{"formula": "Cs2LiMoCl6", "sg": "R-3m", "xc": "r²SCAN+U+rVV10", "mean electron mass [m_e]": 3.40}
{"formula": "quadruple perovskite Cs4Bi2CdCl12", "xc": "r²SCAN+rVV10", "mean electron mass [m_e]": 0.61}
{"formula": "Ba3Al2P4", "sg": "Pnma", "xc": "r²SCAN+rVV10", "mean electron mass [m_e]": 1.10}
{"formula": "Sc7Cl12", "sg": "R3", "xc": "DFT (r2SCAN)", "mean electron mass [m_e]": 8.90}
{"formula": "AgOTf", "sg": "R-3", "xc": "r²SCAN+rVV10", "mean electron mass [m_e]": 1.20}
{"formula": "BaSrY4Cu2O10", "sg": "Pmc21", "xc": "DFT (r2SCAN)", "mean electron mass [m_e]": 19.00}
{"formula": "Cs4Dy3HoSe8", "sg": "R-3m", "xc": "r²SCAN+rVV10", "mean electron mass [m_e]": 0.46}
{"formula": "RbAuSe", "sg": "Cmcm", "xc": "r²SCAN+rVV10", "mean electron mass [m_e]": 0.41}
{"formula": "K2InGaF6", "sg": "R-3", "xc": "DFT (r2SCAN)", "mean electron mass [m_e]": 1.10}
{"formula": "La3AsO6", "sg": "Cmc21", "xc": "DFT (r2SCAN)", "mean electron mass [m_e]": 4.20}
{"formula": "Na3Ba2NpSe6", "sg": "C2/m", "xc": "r²SCAN+rVV10", "mean electron mass [m_e]": 2.80}
{"formula": "Cs2NiFe(CN)6", "sg": "Fm-3m", "xc": "DFT (r2SCAN)", "mean electron mass [m_e]": 4.60}